Computed values

formula, symmetry, theory, magnetic moment [μB per atom]
BaNiO2, Cmcm, r2SCAN+U, 0.00